DFT results

near-interface Sn_Ga plus H in an a-HfO2/a-InGa3Zn2O8 stack, 1.4 Å into the a-InGa3Zn2O8 from interface 1 by r2SCAN (remark: one site in one model; one charge is only metastable; the passivant doesn't stay bonded at the defect; includes a wider rearrangement of the stack; the same calculation in HSE06 missed its lab check) → transition level above valence band of amorphous InGa3Zn2O8 (+2/0) 2.96 eV
O vacancy near the amorphous Al2O3/amorphous InGa3Zn2O8 interface, distance to interface 2 = 0.8 Å, in a-InGa3Zn2O8, nearest neighbors 1 × Al, 2 × Ga by r2SCAN (remark: one site in one model; one charge is only metastable; a lower structure may be missing; the same calculation in HSE06 missed its lab check) → transition level above valence band of amorphous InGa3Zn2O8 (+2/0) 2.81 eV